{"formula": "AgFeSe2", "sg": "Pna21", "xc": "r2SCAN+rVV10", "density [g/cm³]": 5.64, "cohesive energy [eV/atom]": 3.65}
{"formula": "H-phase AlTi2N", "xc": "r2SCAN meta-GGA", "density [g/cm³]": 4.35, "energy above competing phases [meV/atom]": -41, "cohesive energy [eV/atom]": 5.73, "states at Fermi level [per eV per atom]": 0.46, "experiment": "density 4.29 g/cm³ (H phase, from X-ray lattice parameters)"}
{"formula": "Nb2ScO2N3", "sg": "Cmcm, #63", "xc": "r2SCAN meta-GGA", "density [g/cm³]": 4.87, "energy above competing phases [meV/atom]": 31, "cohesive energy [eV/atom]": 6.70}
{"formula": "GaZnLi2", "sg": "P63/mmc, #194", "xc": "r2SCAN+rVV10", "density [g/cm³]": 3.74, "energy above competing phases [meV/atom]": 107, "cohesive energy [eV/atom]": 2.20, "states at Fermi level [per eV per atom]": 0.43}
{"formula": "Li4Ni3Zn3", "sg": "R3m", "xc": "r2SCAN meta-GGA", "density [g/cm³]": 5.51, "states at Fermi level [per eV per atom]": 0.416}
{"formula": "Sr2Sb2O2Se3", "sg": "C2/m", "xc": "r2SCAN meta-GGA", "density [g/cm³]": 5.30, "energy above competing phases [meV/atom]": -18, "cohesive energy [eV/atom]": 4.11}
{"formula": "OsRuGe3", "sg": "P-4c2, #116", "xc": "r2SCAN+rVV10", "density [g/cm³]": 11.10, "energy above competing phases [meV/atom]": 8, "cohesive energy [eV/atom]": 5.70}
{"formula": "Cd5Mg2CaLi2", "sg": "P4/mmm, #123", "xc": "r2SCAN meta-GGA", "density [g/cm³]": 5.24, "energy above competing phases [meV/atom]": 42, "cohesive energy [eV/atom]": 1.61, "states at Fermi level [per eV per atom]": 0.31}
{"formula": "InZnCs2Cl5", "sg": "I4/mcm, #140", "xc": "r2SCAN+rVV10", "density [g/cm³]": 3.63, "energy above competing phases [meV/atom]": 66, "cohesive energy [eV/atom]": 3.13}
{"formula": "La2RuI", "sg": "R-3m", "xc": "r2SCAN+rVV10", "density [g/cm³]": 6.78, "energy above competing phases [meV/atom]": -8, "cohesive energy [eV/atom]": 5.01, "states at Fermi level [per eV per atom]": 0.52}
{"formula": "bismuth scandate", "sg": "R3c, #161", "xc": "r2SCAN meta-GGA", "density [g/cm³]": 7.27, "cohesive energy [eV/atom]": 5.51}
{"formula": "Cs3Sn2Br9", "sg": "P63mc", "xc": "r2SCAN+rVV10", "density [g/cm³]": 4.42, "energy above competing phases [meV/atom]": 31, "cohesive energy [eV/atom]": 3.01}
{"formula": "PdRhLuGe2", "sg": "I-4m2, #119", "xc": "r2SCAN meta-GGA", "density [g/cm³]": 10.17, "energy above competing phases [meV/atom]": 67, "cohesive energy [eV/atom]": 5.10, "states at Fermi level [per eV per atom]": 0.52}
{"formula": "RuTc3Sc2", "sg": "R-3m, #166", "xc": "r2SCAN meta-GGA", "density [g/cm³]": 8.06, "energy above competing phases [meV/atom]": 34, "states at Fermi level [per eV per atom]": 0.85}
{"formula": "Al2BaP2", "sg": "P63/mmc, #194", "xc": "r2SCAN+rVV10", "density [g/cm³]": 3.50, "cohesive energy [eV/atom]": 4.18, "states at Fermi level [per eV per atom]": 0.047}
{"formula": "Hf2MgS4", "sg": "C2/m, #12", "xc": "r2SCAN meta-GGA", "density [g/cm³]": 6.14, "cohesive energy [eV/atom]": 5.43, "states at Fermi level [per eV per atom]": 0.357}